First-principles data

LDA predicts that tetragonal LiTiZr2O6 (space group #87) has a density of states within about 0.2 eV of the Fermi level of 0.310 states/eV per atom.
PET-OMat-S (machine-learned potential) predicts that triclinic Cd2ZnC10N4O8H14Cl4 (space group #2) has a bulk modulus of 19 GPa.
PBEsol predicts that MnSnCl6 (space group P312) (remark: not the ground state) has a lowest optical phonon at the zone centre (negative if imaginary) of 75.61 cm⁻¹.
LDA gives orthorhombic MnPd5 (space group #65) (remark: doubtful: it includes the strain energy of another functional's geometry) an energy of formation of -0.06 eV/atom.
PBEsol gives orthorhombic Cd2Mg3S3Se2 (space group #44) (under biaxial strain of +0.8% in the (010) plane) a mean electron mass of 0.18 m_e.
r2SCAN gives monoclinic Ag5SbS4 (space group #12) (-2% [100] uniaxial strain) a longest distance from S to its first shell of neighbours of 2.938 Å and a mean transverse strain of 0.954 %.
HSE06 gives beta-magnesium molybdate (-2.25% equibiaxial strain in (001), other strain components zero) a mean distance to the nearest neighbour of 1.789 Å, a shortest distance from Mg to its first shell of neighbours of 1.996 Å and a longest distance from Mg to its first shell of neighbours of 2.133 Å.
PET-OMat-S (machine-learned potential) predicts that trigonal Ga4NP2Sb (space group #156) has a lowest optical phonon at the zone centre (negative if imaginary) of 41.92 cm⁻¹.
r2SCAN predicts that orthorhombic SrMnNiGe2 (space group #22) (F222 ordered phase) has a volume of 18.9 Å³/atom.
r2SCAN predicts that Pb4SSe2Te (space group F222) (+3% biaxial strain in the (110) plane) has a longest distance from S to its first shell of neighbours of 3.137 Å and a strain normal to the (110) plane of -2.130 %.
HSE06 gives KSrHgSb (space group P-43m) a calculated band gap of 1.42 eV.
SevenNet-l3i5 (machine-learned potential) predicts that tetragonal Mg2Hg2ZnTe5 (space group #119) (under biaxial strain of +2% in the (001) plane) has a volume of 35.0 Å³/atom.
r2SCAN predicts that monoclinic TaNbSi2P2 (space group #6) has a lowest optical phonon at the zone centre (negative if imaginary) of 61.67 cm⁻¹.
SevenNet-0 (machine-learned potential) predicts that tetragonal LiRhCo2C (space group #123) has an energy of formation of -0.08 eV/atom.
HSE06 gives tetragonal Mg2ScZn (space group #139) (remark: doubtful: it includes the strain energy of another functional's geometry) an energy of formation of -0.18 eV/atom.
rev-vdW-DF2 predicts that hexagonal ordered InSe0.5S0.5 (space group #187) has a volume of 28.4 Å³/atom.